DFT results

Task: estimate the transition-state theory on optB88-vdW//r2SCAN+rVV10 result for MoCl5 adsorbed on a full inhibitor layer of pivalic acid (bound by tBuCOOH + OH* → C5H9O2* + H2O; 2.8 per nm²), less one molecule per cell, on OH-terminated amorphous SiO₂ (4.1 OH nm⁻²) (cell footprint 1.45 nm²) (remark: not checked against measurements; one patch of a glass that a learned potential made; the slab has a lower form; with estimated vibrations).
Answer: Arrhenius activation energy of molecular desorption (400 °C) 1.18 eV, log10 of the rate constant of molecular desorption in s⁻¹ (250 °C) 6.1, log10 of the rate constant of molecular desorption in s⁻¹ (400 °C) 8.7 and log10 of the rate constant of molecular desorption in s⁻¹ (550 °C) 10.3

Q: What does HISS + transition-state theory with r2SCAN prefactors give for oxygen vacancy (V_O) in low-density amorphous InGaZnO₄ (ρ = 4.75 g/cm³) (S5 (168-atom structural model)) (remark: a learned potential made the glass; not checked against measurements; the highest saddle's energy is only estimated; corrected for the glass's own relaxation)?
A: The log10 of the defect's diffusivity in cm²/s (at 100 °C, Fermi level at the conduction band minimum, with trapping at charge 0) is -34.9, the log10 of the defect's diffusivity in cm²/s (at 200 °C, Fermi level at the conduction band minimum, with trapping at charge 0) is -27.7, the log10 of the defect's diffusivity in cm²/s (at 300 °C, Fermi level at the conduction band minimum, with trapping at charge 0) is -23.0 and the log10 of the defect's diffusivity in cm²/s (at 400 °C, Fermi level at the conduction band minimum, with trapping at charge 0) is -19.7.

Task: estimate the r2SCAN+rVV10//rev-vdW-DF2 result for an adlayer of atomic C on Ru(10-15) (1.35 nm² cell) (remark: the surface itself rearranges).
Answer: mean formation energy per adsorbate (8.9 per nm², against CH4(g) and H2(g)) 1.44 eV, mean formation energy per adsorbate (12.6 per nm², against CH4(g) and H2(g)) 1.62 eV and mean formation energy per adsorbate (13.3 per nm², against CH4(g) and H2(g)) 1.72 eV

Q: What does transition-state theory on HSE06-D3(BJ)//r2SCAN+rVV10 give for the reaction O-[C6H11]* + MoO2Cl2 → O-MoOCl2(O[C6H11])* at a full inhibitor layer of 3-hexyne (bound by hexyne + H* → C6H11*; 2.5 per nm²) on OH-terminated amorphous HfO₂ (6.7 OH nm⁻²) (1.19 nm² supercell, gas pressure 10 Pa) (remark: not checked against measurements; from a constrained structure, not a true saddle; one patch of a glass that a learned potential made; with estimated vibrations)?
A: The log10 of the net rate per site in s⁻¹, ignoring competing reactions (250 °C) is -13.4, the log10 of the net rate per site in s⁻¹, ignoring competing reactions (400 °C) is -10.6 and the log10 of the net rate per site in s⁻¹, ignoring competing reactions (550 °C) is -8.8.